Computed values

(10-10) TiCu2Al surface (No. 194), slab thickness = 10.6 Å | HSE06 hybrid DFT (remark: doubtful: it includes the strain energy of another functional's geometry) | surface energy 2.31 J/m2
(100) cadmium oxide surface (No. 140), slab thickness = 7.6 Å | DFT-LDA | surface energy 0.71 J/m2; vs measured: CdO (Fm-3m): mean surface energy = 0.5 J/m² (rough surface enthalpy from heat of dissolution of powder, heat of solution calorimetry)
(11-20) Sc4Ag2CuAl surface (No. 166), slab thickness = 11.8 Å | DFT-LDA (remark: doubtful: it includes the strain energy of another functional's geometry) | surface energy 1.44 J/m2
(110) MgGa2GeO6 surface (No. 15), slab thickness = 12.9 Å | SevenNet-l3i5+D3(BJ) (machine-learned potential) | surface energy 1.12 J/m2
(11-20) RbKZn2P2 surface (No. 164), slab thickness = 10.1 Å | HSE06 hybrid DFT | surface energy 0.48 J/m2
(100) InGa2As2Sb surface (No. 44), slab thickness = 6.3 Å | DFT-LDA (remark: doubtful: it includes the strain energy of another functional's geometry) | surface energy 0.69 J/m2
MgAgCl3 (P21/m), (110) surface, 13.1 Å film | HISS (remark: doubtful: it includes the strain energy of another functional's geometry) | surface energy 0.21 J/m2
(100) La3CoBi surface (No. 140), slab thickness = 3.7 Å | DFT (PBEsol) | surface energy 0.95 J/m2
NbNi3 (P63/mmc), (10-10) surface, 8.8 Å film | PET-OMat-S (machine-learned potential) | surface energy 2.23 J/m2
(100) copper bismuth oxide surface (No. 139), slab thickness = 5.9 Å | HISS (remark: doubtful: it includes the strain energy of another functional's geometry) | surface energy 0.79 J/m2
(110) Ba3In2Ge4 surface (No. 12), slab thickness = 8.4 Å | r2SCAN+SOC | surface energy 0.61 J/m2
rhodium(III) oxide(II), (100) surface plane, slab thickness = 14.5 Å | r2SCAN+SOC (remark: doubtful: it includes the strain energy of another functional's geometry) | surface energy 1.60 J/m2